At the r2SCAN-L level, Ba1 Ca1 in Fd-3m (keeping the BaSr lattice) shows a density of states N(E) averaged over approximately E_F ± 0.2 eV of 1.464 states/eV per atom.

According to MS-B86bl, D022 NbAl3 (ε = -1.5% along [100], all other strain components zero) has a density of states N(E) averaged over approximately E_F ± 0.2 eV of 0.151 states/eV per atom, a mean carrier speed at the Fermi energy of 2.937 10⁵ m/s, an E(ε) − E(0) of 3.025 meV atom⁻¹ and a tension-positive uniaxial stress of -3.915 GPa.

At the r2SCAN+SOC level, Ag3 Ir1 in Cmmm shows a density of states N(E) averaged over approximately E_F ± 0.2 eV of 0.613 states/eV per atom and a mean carrier speed at the Fermi energy of 3.908 10⁵ m/s.

According to r2SCAN+SOC, CuBiOTe in P4/nmm (-1.5% uniaxial strain along [100]) has a density of states N(E) averaged over approximately E_F ± 0.2 eV of 0.101 states/eV per atom.

According to hybrid DFT (HSE06), TbOF in P4/nmm has a density of states N(E) averaged over approximately E_F ± 0.2 eV of 0.733 states/eV per atom, a spin polarization near the Fermi level of -100 % and a largest atomic spin magnetic moment of 5.925 Bohr magnetons.

According to DFT (LDA), Cu1 Hf1 Zr1 in P4/mmm (remark: doubtful: the average over energy may be far from the value at the Fermi level itself, and can even change the other way) has a density of states N(E) averaged over approximately E_F ± 0.2 eV of 0.556 states/eV per atom.

According to DFT (LDA), Ag2 Se1 Te2 in C2/m has a density of states N(E) averaged over approximately E_F ± 0.2 eV of 0.551 states/eV per atom.

According to hybrid DFT (HSE06), As1 Cu2 in Fm-3m has a density of states N(E) averaged over approximately E_F ± 0.2 eV of 0.330 states/eV per atom and a mean carrier speed at the Fermi energy of 9.490 10⁵ m/s.

At the DFT (LDA) level, VWGe4 in C2/m shows a density of states N(E) averaged over approximately E_F ± 0.2 eV of 0.386 states/eV per atom.

According to DFT (PBEsol), InCuSb in F-43m (remark: doubtful) has a density of states N(E) averaged over approximately E_F ± 0.2 eV of 0.437 states/eV per atom and a mean carrier speed at the Fermi energy of 9.783 10⁵ m/s.

According to r2SCAN+SOC, C1 Ti1 W1 in P31m has a density of states N(E) averaged over approximately E_F ± 0.2 eV of 0.409 states/eV per atom.

According to r2SCAN+SOC, TiRhAu in C2/c (on the lattice of TiRhCu) has a density of states N(E) averaged over approximately E_F ± 0.2 eV of 0.407 states/eV per atom.